DFT results

When a-(Ta2O5)0.382(BaO)0.279(TiO2)0.25(Nb2O5)0.088 is calculated with r²SCAN+rVV10 (remark: a learned potential made the glass), the high-frequency dielectric constant is 4.08 and the static dielectric constant κ is 20.0. We ran r²SCAN+rVV10 on a-Si0.8B0.2O1.157N0.496 (remark: a learned potential made the glass) and found that its high-frequency dielectric constant is 2.63 and its static dielectric constant κ is 4.94. We ran r²SCAN+rVV10 on a-As29Sb33S38 (at.%) (remark: a learned potential made the glass) and found that its high-frequency dielectric constant is 11.5 and its static dielectric constant κ is 23.7. When amorphous BSiON (20.3 at.% B, 19.5 at.% Si, 42.2 at.% O and 18.1 at.% N) is calculated with r²SCAN+rVV10 (remark: a learned potential made the glass), the high-frequency dielectric constant is 2.52 and the static dielectric constant κ is 4.35. When a-(ZrO2)0.523(TiO2)0.314(Ta2O5)0.122(Lu2O3)0.041 is calculated with r²SCAN+rVV10 (remark: a learned potential made the glass), the high-frequency dielectric constant is 4.81 and the static dielectric constant κ is 24.3. When a-(ZrO2)0.679(Ta2O5)0.191(Nb2O5)0.043(TiO2)0.086 is calculated with r²SCAN+rVV10 (remark: a learned potential made the glass), the high-frequency dielectric constant is 4.66 and the static dielectric constant κ is 22.4. We ran r²SCAN+rVV10 on amorphous Sn43Ge29In28 oxide (remark: a learned potential made the glass) and found that its high-frequency dielectric constant is 4.05 and its static dielectric constant κ is 13.7. We ran r²SCAN+rVV10 on a-(SiO2)0.66(MgO)0.2(GeO2)0.14 (remark: a learned potential made the glass; the cells have voids) and found that its high-frequency dielectric constant is 2.35 and its static dielectric constant κ is 5.33. When a-(TiO2)0.62(PbO)0.38 is calculated with r²SCAN+rVV10 (remark: a learned potential made the glass), the high-frequency dielectric constant is 5.15 and the static dielectric constant κ is 28.2. When a-(HfO2)0.53(TiO2)0.25(SiO2)0.22 is calculated with r²SCAN+rVV10 (remark: a learned potential made the glass), the high-frequency dielectric constant is 4.13 and the static dielectric constant κ is 17.4. When a-Hf0.72Sr0.28O1.067N0.436 is calculated with r²SCAN+rVV10 (remark: a learned potential made the glass), the high-frequency dielectric constant is 4.58 and the static dielectric constant κ is 18.5. We ran r²SCAN+rVV10 on a-(In2O3)0.439(SiO2)0.403(SnO2)0.158 (remark: a learned potential made the glass) and found that its high-frequency dielectric constant is 3.67 and its static dielectric constant κ is 12.6. We ran r²SCAN+rVV10 on a-Si34Te66 (at.%) (remark: a learned potential made the glass) and found that its high-frequency dielectric constant is 8.97 and its static dielectric constant κ is 12.3. When a-(Al2O3)0.575(SiO2)0.252(TiO2)0.173 is calculated with r²SCAN+rVV10 (remark: a learned potential made the glass), the high-frequency dielectric constant is 2.91 and the static dielectric constant κ is 9.14. We ran r²SCAN+rVV10 on a-In2O3–SnO2 (81.8 mol% In2O3, 18.2 mol% SnO2) (remark: a learned potential made the glass) and found that its high-frequency dielectric constant is 4.52 and its static dielectric constant κ is 16.0. We ran r²SCAN+rVV10 on a-(B2O3)0.35(SiO2)0.406(ZnO)0.196(P2O5)0.049 (remark: a learned potential made the glass) and found that its high-frequency dielectric constant is 2.29 and its static dielectric constant κ is 4.54. When a-Zr0.75Ba0.25O1.43N0.214 is calculated with r²SCAN+rVV10 (remark: a learned potential made the glass), the high-frequency dielectric constant is 4.60 and the static dielectric constant κ is 22.6. When a-(TiO2)0.743(Nb2O5)0.138(La2O3)0.06(ZrO2)0.06 is calculated with r²SCAN+rVV10 (remark: a learned potential made the glass), the high-frequency dielectric constant is 5.20 and the static dielectric constant κ is 28.4. We ran r²SCAN+rVV10 on a-Si0.56Al0.37Zr0.07O1.656N0.106 (remark: a learned potential made the glass) and found that its high-frequency dielectric constant is 2.66 and its static dielectric constant κ is 6.58. When a-(HfO2)0.919(Y2O3)0.081 is calculated with r²SCAN+rVV10 (remark: a learned potential made the glass), the high-frequency dielectric constant is 4.33 and the static dielectric constant κ is 20.1. We ran r²SCAN+rVV10 on a-Ge25Sb35Se40 (at.%) (remark: a learned potential made the glass) and found that its high-frequency dielectric constant is 15.5 and its static dielectric constant κ is 27.4. When a-(Ga2O3)0.258(SnO2)0.478(ZnO)0.264 is calculated with r²SCAN+rVV10 (remark: a learned potential made the glass), the high-frequency dielectric constant is 4.02 and the static dielectric constant κ is 14.2. We ran r²SCAN+rVV10 on a-(HfO2)0.652(Al2O3)0.087(ZrO2)0.174(BaO)0.087 (remark: a learned potential made the glass) and found that its high-frequency dielectric constant is 4.02 and its static dielectric constant κ is 18.1. When amorphous Ge25In20As6Se49 is calculated with r²SCAN+rVV10 (remark: a learned potential made the glass), the high-frequency dielectric constant is 11.5 and the static dielectric constant κ is 21.7. When amorphous Ti43Nb29Si28 oxide is calculated with r²SCAN+rVV10 (remark: a learned potential made the glass), the high-frequency dielectric constant is 4.08 and the static dielectric constant κ is 16.4. We ran r²SCAN+rVV10 on a-SiO0.762N0.825 (remark: a learned potential made the glass) and found that its high-frequency dielectric constant is 3.15 and its static dielectric constant κ is 6.29. We ran r²SCAN+rVV10 on a-(ZnO)0.721(Ga2O3)0.093(GeO2)0.186 (remark: a learned potential made the glass) and found that its high-frequency dielectric constant is 3.83 and its static dielectric constant κ is 12.6. When a-(HfO2)0.534(TiO2)0.33(Lu2O3)0.136 is calculated with r²SCAN+rVV10 (remark: a learned potential made the glass), the high-frequency dielectric constant is 4.60 and the static dielectric constant κ is 24.2. When a-(ZnO)0.74(MgO)0.26 is calculated with r²SCAN+rVV10 (remark: a learned potential made the glass), the high-frequency dielectric constant is 3.89 and the static dielectric constant κ is 11.7. When a-(SiO2)0.819(B2O3)0.064(ZrO2)0.117 is calculated with r²SCAN+rVV10 (remark: a learned potential made the glass), the high-frequency dielectric constant is 2.38 and the static dielectric constant κ is 4.83. We ran r²SCAN+rVV10 on amorphous Sb33Ge14Se53 (remark: a learned potential made the glass) and found that its high-frequency dielectric constant is 11.3 and its static dielectric constant κ is 24.9. We ran r²SCAN+rVV10 on amorphous Si94Ge6 oxide (remark: a learned potential made the glass; the cells have voids) and found that its high-frequency dielectric constant is 2.15 and its static dielectric constant κ is 3.87.